Computed values

K$_{2}$TiHF$_{7}$ (P2$_{1}$/m) by r2SCAN+U+rVV10 -> crystallographic density D$_{x}$ 2.83 g/cc, energy relative to competing phases 1 meV atom⁻¹
Y$_{2}$HfN$_{3}$ (Immm) by DFT-r2SCAN -> crystallographic density D$_{x}$ 8.22 g/cc, energy relative to competing phases 22 meV atom⁻¹, E$_{coh}$ 6.79 eV/atom, Fermi-level density of states 0.18 per eV per atom
Rh$_{7}$Ir$_{2}$ (P$\bar{3}$m1) by vdW-DF-cx -> crystallographic density D$_{x}$ 14.86 g/cc, energy relative to competing phases 8 meV atom⁻¹, Fermi-level density of states 1.16 per eV per atom
FeBrCl (P6$_{3}$mc) by r2SCAN+rVV10 -> crystallographic density D$_{x}$ 4.11 g/cc, energy relative to competing phases 8 meV atom⁻¹, E$_{coh}$ 3.47 eV/atom
Nb$_{4}$Cr$_{2}$Si$_{5}$ (Ibam) by DFT-r2SCAN -> crystallographic density D$_{x}$ 6.42 g/cc, energy relative to competing phases 21 meV atom⁻¹, E$_{coh}$ 5.62 eV/atom, Fermi-level density of states 0.56 per eV per atom [experimental value: density = 6.41 g/cm³ (Si5V6 type, X-ray density, X-ray diffraction)]
LiLa$_{2}$NbO$_{6}$ (P2$_{1}$/c) by r2SCAN+U -> crystallographic density D$_{x}$ 6.10 g/cc, energy relative to competing phases 5 meV atom⁻¹
HgZnTeS (R3m) by DFT-r2SCAN -> crystallographic density D$_{x}$ 6.51 g/cc, energy relative to competing phases 156 meV atom⁻¹, E$_{coh}$ 2.22 eV/atom
Ti4Mn3Rh (Pmmm) by DFT-r2SCAN -> crystallographic density D$_{x}$ 6.95 g/cc, energy relative to competing phases 17 meV atom⁻¹, E$_{coh}$ 4.57 eV/atom, Fermi-level density of states 0.59 per eV per atom
ThTa$_{2}$O$_{7}$ (C2/m) by r2SCAN+rVV10 -> crystallographic density D$_{x}$ 9.46 g/cc, energy relative to competing phases -21 meV atom⁻¹, E$_{coh}$ 7.79 eV/atom
SrZnSe$_{2}$ (Pmn2$_{1}$) by r2SCAN+rVV10 -> crystallographic density D$_{x}$ 4.88 g/cc, energy relative to competing phases 135 meV atom⁻¹, E$_{coh}$ 3.73 eV/atom
KV$_{3}$O$_{7}$ (C2/m) by DFT-r2SCAN -> crystallographic density D$_{x}$ 3.56 g/cc, energy relative to competing phases 1 meV atom⁻¹, E$_{coh}$ 5.75 eV/atom
Mg2TiIn4 (Cmmm) by DFT-r2SCAN -> crystallographic density D$_{x}$ 5.98 g/cc, energy relative to competing phases 63 meV atom⁻¹, E$_{coh}$ 2.66 eV/atom, Fermi-level density of states 0.49 per eV per atom
TiZn2Ge (P4/mmm) by DFT-r2SCAN -> crystallographic density D$_{x}$ 7.10 g/cc, energy relative to competing phases 25 meV atom⁻¹, E$_{coh}$ 3.18 eV/atom, Fermi-level density of states 0.28 per eV per atom
AgCdAlTe$_{3}$ (I$\bar{4}$2d) by DFT-r2SCAN -> crystallographic density D$_{x}$ 5.42 g/cc, energy relative to competing phases 7 meV atom⁻¹, E$_{coh}$ 2.86 eV/atom
AgAlSeS (Cc) by DFT-r2SCAN -> crystallographic density D$_{x}$ 4.47 g/cc, energy relative to competing phases 4 meV atom⁻¹, E$_{coh}$ 3.81 eV/atom
Sr$_{2}$GeS$_{4}$ (P2$_{1}$) by DFT-r2SCAN -> crystallographic density D$_{x}$ 3.49 g/cc, E$_{coh}$ 4.39 eV/atom [experimental value: Sr2GeS4 (monoclinic, P21/m): density = 3.56 g/cm³ (calculated from X-ray cell)]
SmAuGe (P6$_{3}$mc) by DFT-r2SCAN -> crystallographic density D$_{x}$ 10.63 g/cc, energy relative to competing phases -105 meV atom⁻¹, Fermi-level density of states 0.20 per eV per atom
AgCd$_{2}$GaSe$_{2}$S$_{2}$ (Cm) by r2SCAN+rVV10 -> crystallographic density D$_{x}$ 5.26 g/cc, energy relative to competing phases 84 meV atom⁻¹, E$_{coh}$ 3.14 eV/atom
RaPtS2 (Cmcm) by r2SCAN+U -> crystallographic density D$_{x}$ 7.33 g/cc, energy relative to competing phases 61 meV atom⁻¹
pyrochlore Cd$_{2}$Nb$_{2}$O$_{7}$ by DFT-r2SCAN -> crystallographic density D$_{x}$ 6.19 g/cc, energy relative to competing phases 13 meV atom⁻¹, E$_{coh}$ 5.52 eV/atom [experimental value: density = 6.28 g/cm³ (cubic, 298 K)]
BiAs (R3m) by r2SCAN+D4 -> crystallographic density D$_{x}$ 8.41 g/cc, energy relative to competing phases -44 meV atom⁻¹, Fermi-level density of states 0.02 per eV per atom
ThNiAg (Cmcm) by DFT-r2SCAN -> crystallographic density D$_{x}$ 10.83 g/cc, energy relative to competing phases -26 meV atom⁻¹, E$_{coh}$ 4.82 eV/atom, Fermi-level density of states 0.58 per eV per atom
Cu2SiTe2S (Imm2) by DFT-r2SCAN -> crystallographic density D$_{x}$ 5.37 g/cc, energy relative to competing phases 105 meV atom⁻¹, E$_{coh}$ 3.50 eV/atom, Fermi-level density of states 0.20 per eV per atom
Nd$_{11}$Rh$_{4}$Cd$_{9}$ (Cmmm) by DFT-r2SCAN -> crystallographic density D$_{x}$ 8.07 g/cc, energy relative to competing phases -36 meV atom⁻¹, Fermi-level density of states 0.62 per eV per atom